Computed values

| Formula | Symmetry | Case | Functional | Result |
|---|---|---|---|---|
| molybdic anhydride-II | - | +0.5% uniaxial strain parallel to [010] | rev-vdW-DF2 | longest distance from Mo to its first shell of neighbours 1.952 Å; mean transverse strain -0.253 % |
| TaWMo2 | P2/m | (001) in-plane biaxial strain of +1% | r2SCAN | longest distance from Mo to its first shell of neighbours 2.802 Å; strain normal to the (001) plane -0.902 % |
| Mo3ReS8 | Imm2 | (010) in-plane biaxial strain of -2% | r2SCAN+D3(BJ) | longest distance from Mo to its first shell of neighbours 2.429 Å; strain normal to the (010) plane 1.089 % |
| ordered W0.5Mo0.5O3 | Pm | (001) in-plane biaxial strain of +1.2% | rev-vdW-DF2 | longest distance from Mo to its first shell of neighbours 2.149 Å; strain normal to the (001) plane -1.782 % |
| ordered VW0.5Mo0.5S4 | Pmm2 | (010) in-plane biaxial strain of +3% | PBE+D3(BJ) | longest distance from Mo to its first shell of neighbours 2.407 Å; strain normal to the (010) plane -1.343 % |
| W5Mo | Cmmm | -3% uniaxial strain along [100] | PBE | longest distance from Mo to its first shell of neighbours 2.747 Å; mean transverse strain 0.872 % |
| NbMo3S8 | Pmm2 | - | r2SCAN+D3(BJ) | longest distance from Mo to its first shell of neighbours 2.410 Å |
| W4Mo3 | Fmmm | - | PBEsol | longest distance from Mo to its first shell of neighbours 2.728 Å |